First-principles data

formula & symmetry & case & method & remark & result \\
\hline
Au (gold) & - & thin (111)-oriented layer, around 12 Å in thickness & LDA+SOC & - & mean density of states in a window of roughly ±0.2 eV centred on E$_F$ 0.319 states/eV per atom \\
tetragonal Zn$_4$SeTe$_3$ & P-4m2 & neutral V$_\text{Zn}$ center (next to 4 Te), 32-atom host supercell & PBEsol & doubtful & total spin magnetic moment of the cell 0.212 Bohr magnetons; largest local magnetic moment (spin contribution) 0.014 Bohr magnetons \\
YLuNi2Sb2 & P-4m2 & - & r2SCAN & - & V/N 20.6 A^3/atom \\
monoclinic In$_3$GaN$_4$ & Pm & neutral In$_\text{Ga}$ center (site 2 of 2), 32-site supercell, all Δμ = 0 relative to the elemental phases & PET-OMat-S (machine-learned potential) & - & formation energy E$_f$ 0.93 eV \\